{"compound": "Ti3Pt2Al", "space_group": "P4/mmm", "method": "r²SCAN+SOC", "ΔEf [eV per atom]": -0.78}
{"compound": "Cd4As5P3", "space_group": "P2", "method": "PBEsol", "ΔEf [eV per atom]": -0.04}
{"compound": "cubic Mg₇Zn", "space_group": "#225", "method": "PBEsol+D3", "ΔEf [eV per atom]": 0.03}
{"compound": "Mo6Sn2O", "space_group": "Fm-3m", "method": "HSE06", "ΔEf [eV per atom]": -0.02}
{"compound": "monoclinic Ti₄BC₃", "space_group": "#8", "method": "PBEsol", "ΔEf [eV per atom]": -0.63}
{"compound": "rhombohedral Na₄BaP₂", "space_group": "#166", "method": "HSE06", "ΔEf [eV per atom]": -0.59}
{"compound": "orthorhombic Y₂Rh₄AlGa₃", "space_group": "#38", "method": "MACE-MPA-0 (machine-learned potential)", "ΔEf [eV per atom]": -0.84}
{"compound": "triclinic Cu₃V₂O₈", "space_group": "#2", "method": "r²SCAN", "ΔEf [eV per atom]": -1.71}